Calculated properties

MoCo5 (space group P-62m)
functional: PBEsol
transverse speed of sound in a polycrystal: 3.631 km/s
elastic Debye temperature: 544.6 K

rhombohedral ordered In0.2Ga0.8Sb (space group R3m, no. 160), at p = 6 GPa
functional: r2SCAN
change in volume: -9.065 %

triclinic ordered AgAuBr1.5Cl2.5 (space group P1, no. 1)
functional: SevenNet-0+D3(BJ) (machine-learned potential)
volume: 25.2 Å³/atom

CsNbF3 (space group Pm-3m)
functional: GAM
remark: doubtful: a missing or small moment may come from starting with too little spin, or none
theoretical band gap: 0.00 eV